crystal  symmetry  system  theory  mean phonon thermal conductivity κ_ph at 300 K from the Peierls-Boltzmann equation with a learned interatomic potential [W m⁻¹ K⁻¹]  lattice thermal conductivity along the most conductive direction at 300 K from the Boltzmann transport equation with a machine-learned potential [W m⁻¹ K⁻¹]  lattice thermal conductivity along the least conductive direction at 300 K (BTE, machine-learned potential) [W m⁻¹ K⁻¹]  anisotropy factor κ_lat(max)/κ_lat(min) at T = 300 K from the BTE with MLIP force constants  directionally averaged lattice thermal conductivity κ_L of the isotopically pure crystal at 300 K from the phonon BTE with an ML potential [W m⁻¹ K⁻¹]  MLIP-predicted mean relative line width of the phonon modes at 300 K from the Peierls-Boltzmann equation [%]
CuFeRh4O8  F-43m  temperature: 300  Boltzmann equation in PET-OMat, on a structure that the potential relaxed and DFT didn't  9.40  9.40  9.40  1.00  9.44  1.21
LiAg3Si2O6  Pca21  temperature: 300  Boltzmann equation in PET-MAD, on a structure that the potential relaxed and DFT didn't  1.03  1.35  0.76  1.78  1.04  5.09